Calculated properties

Within r2SCAN, the (101) surface of Nb8Au in I4/mmm (12.7 Å film) is found to have a DOS within ~0.2 eV of EF of 0.959 states/eV per atom. A (100) thin film of FePt8 (t_film ≈ 8 Å, surface ∥ parent {110}_cubic, outermost Pt → Pd) was studied in HSE06, where its DOS within ~0.2 eV of EF equals 0.447 states/eV per atom, its spin polarization around the Fermi energy equals -7.96 % and its largest single-site spin moment (m_max) equals 3.823 Bohr magnetons. Within r2SCAN+rVV10, Ir4Co5 in I4/mmm, No. 139 is found to have a DOS within ~0.2 eV of EF of 1.089 states/eV per atom, a spin polarization around the Fermi energy of -27.14 % and a largest single-site spin moment (m_max) of 1.911 Bohr magnetons. Within rVV10, TiSnSe2Te2 in P2/m, No. 10 is found to have a DOS within ~0.2 eV of EF of 0.530 states/eV per atom, a G_Hill of 10.96 GPa, a Hill-averaged Young's modulus of 29.76 GPa and a νH of 0.357.